Computed values

alpha-vanadium(V) oxide, Li interstitial (Li_i); HSE06 (remark: further charges may be stable); (+/0) thermodynamic transition level above the valence band edge: 2.58 eV; (+/0) thermodynamic transition level below the conduction band edge: 0.80 eV
rhombohedral Pb2ZrTiO6 (PZT 50/50) in No. 160, As-on-O substitution (AsO), 9b (0.18, 0.82, 0.8); HSE06 (remark: further charges may be stable); (3+/−) thermodynamic transition level above the valence band edge: 2.20 eV; (3+/−) thermodynamic transition level below the conduction band edge: 1.70 eV
chalcopyrite InAlAs2 in I-42d, Fe on In's site; HSE06; (0/−) thermodynamic transition level above the valence band edge: 0.59 eV; (0/−) thermodynamic transition level below the conduction band edge: 1.05 eV
rhombohedral Ca2Hf7O16 in No. 148, N-on-O substitution (NO), 6c site (0, 0, 0.43); HSE06 (remark: further charges may be stable); (3+/2+) thermodynamic transition level above the valence band edge: 1.12 eV; (3+/2+) thermodynamic transition level below the conduction band edge: 4.85 eV; (2+/+) thermodynamic transition level above the valence band edge: 1.85 eV; (2+/+) thermodynamic transition level below the conduction band edge: 4.12 eV; (+/−) thermodynamic transition level above the valence band edge: 2.06 eV; (+/−) thermodynamic transition level below the conduction band edge: 3.92 eV
SnTa2O6 in C2/c, N on O's site, site 8f at 0.22 0.06 0.35; HSE06 (remark: further charges may be stable); (0/−) thermodynamic transition level above the valence band edge: 0.32 eV; (0/−) thermodynamic transition level below the conduction band edge: 2.71 eV
C in Fd-3m, Ge on C's site next to Mg on C's site; HSE06; (+/0) thermodynamic transition level above the valence band edge: 0.47 eV; (+/0) thermodynamic transition level below the conduction band edge: 4.83 eV; (0/−) thermodynamic transition level above the valence band edge: 4.53 eV; (0/−) thermodynamic transition level below the conduction band edge: 0.77 eV; (−/2−) thermodynamic transition level above the valence band edge: 4.88 eV; (−/2−) thermodynamic transition level below the conduction band edge: 0.42 eV
tetragonal Al2BiSb in No. 122, Bi vacancy (VBi); HSE06; (3+/+) thermodynamic transition level above the valence band edge: 0.04 eV; (3+/+) thermodynamic transition level below the conduction band edge: 1.23 eV; (+/−) thermodynamic transition level above the valence band edge: 0.61 eV; (+/−) thermodynamic transition level below the conduction band edge: 0.65 eV; (−/2−) thermodynamic transition level above the valence band edge: 0.70 eV; (−/2−) thermodynamic transition level below the conduction band edge: 0.56 eV
chalcopyrite lithium aluminum telluride, Te-on-Al antisite (TeAl); HSE06; (−/2−) thermodynamic transition level above the valence band edge: 2.53 eV; (−/2−) thermodynamic transition level below the conduction band edge: 0.55 eV; (2−/3−) thermodynamic transition level above the valence band edge: 2.66 eV; (2−/3−) thermodynamic transition level below the conduction band edge: 0.42 eV